| Crystal | Symmetry | Method | Result |
|---|---|---|---|
| Sn₄SiS₄Se₆ | P3m1, No. 156 | r2SCAN+D3(BJ) | mass per unit volume 5.105 g/cm³; average nearest-neighbor distance ⟨d_NN⟩ 2.597 Å; a-axis length 3.687 Å; c-axis length 30.52 Å; mean distance d_avg of the 6 nearest atoms from the Si site 2.490 Å |
| calcium tin oxide Ca₆Sn₂O | Fm3̄m, No. 225 | SevenNet-l3i5 (machine-learned potential) | mean atomic volume 26.9 Å³ per atom |